When near-interfacial V_O defect with one F atom added, a-Al2O3 on a-SiO2 (0.6 Å into the amorphous Al2O3 from interface 1) is calculated with HISS (remark: one site in one model; shallow levels aren't counted; includes a wider rearrangement of the stack), the stable charge with the Fermi level at the VBM of amorphous Al2O3 is 1 e and the stable charge with the Fermi level at the CBM of amorphous Al2O3 is -1 e.